* In2NCl (space group Pmn21), sheet, 1 layer: HSE06@PBE EA 4.26 eV
* HfZrN2Cl2 (space group R3m, No. 160), 2D sheet, 3 layers: r2SCAN+rVV10 (remark: doubtful) VBM depth below vacuum 6.85 eV
* In2MnFeO6 (space group P-6m2, No. 187), substitutional Sn impurity at the In site (Sn_In), 25% Sn: DFT-PBEsol (remark: not the ground state; doubtful) density of states within about 0.4 eV of the Fermi energy 0.251 states/eV per atom, spin polarisation of the electronic states near the Fermi level -46.64 %, cell spin magnetic moment 9.21 μ_B, largest local spin magnetic moment μ_spin 3.629 μ_B
* (010) NbW2Mo2 surface (space group Fmmm, No. 69), 9.0 Å film: DFT-PBEsol surface energy per unit area 3.16 J m⁻²